| compound | symmetry | case | functional | defect's donor level, below the conduction-band bottom [eV] | defect's acceptor level, above the valence-band top [eV] | defect's deepest level, from the nearer band edge [eV] |
|---|---|---|---|---|---|---|
| Pb5Zr4TiO15 | Cm | Sc on Ti's site | r2SCAN, against HSE06's band edges | 3.64 | 0.35 | 0.35 |